Simulation summary

Within r²SCAN+rVV10, CaGa2I8 [C2/m] is found to have a computed Eg^dir of 2.57 eV and a computed band gap in the presence of spin-orbit coupling of 2.27 eV.